Simulation summary

1. amorphous InGaZnO4 (cooled at 270 K/ps), O atom (bonded to 3 In and 1 Zn; 3.60 Å from the defect) at an O vacancy holding one H (charge +1; as H on metal; the missing O was bonded to 2 In and 2 Zn; nearest metals Zn at 1.7 Å, Zn at 2.0 Å, In at 2.1 Å, In at 3.0 Å and In at 3.5 Å): HSE06 on r2SCAN geometries (remark: such values missed their lab check; a learned potential made the glass) nuclear quadrupole coupling constant C_Q of ¹⁷O 3.64 MHz